r²SCAN ΔSCF gives an In atom (with a share of the trapped electrons; neighbours O at 2.12, 2.14, 2.19, 2.36 and 2.64 Å; nearest metal In at 2.84 Å; 1.74 Å from the defect) at an O vacancy (charge 0; the missing O was bonded to 2 In and 1 Ga; nearest metals In at 1.7 Å, In at 1.7 Å, Ga at 2.6 Å, Ga at 3.1 Å and Ga at 3.3 Å) in amorphous In-Ga oxide (In:Ga = 2:1) (remark: not checked against measurements; a learned potential made the glass; it may ionize in a larger cell) a core-level In 3d binding-energy shift (relative to its element's mean in the defect-free film) of -0.69 eV.

LAK ΔSCF on r²SCAN geometries predicts that the metal atom (of those within 4 Å) whose 1s level changes most at interstitial H (charge +1) in amorphous indium zinc oxide with an atomic In:Zn ratio of 1:2 (remark: not checked against measurements; a learned potential made the glass; without the cell's charged background, about 0.2 eV higher per unit of positive charge) has a core-level In 3d binding-energy shift (relative to its element's mean in the defect-free film, mean over 4 sites where that is In) of 0.23 eV, a core-level In 3d binding-energy shift (relative to its element's mean in the defect-free film, lowest of 4 sites where that is In) of 0.00 eV and a core-level In 3d binding-energy shift (relative to its element's mean in the defect-free film, highest of 4 sites where that is In) of 0.47 eV.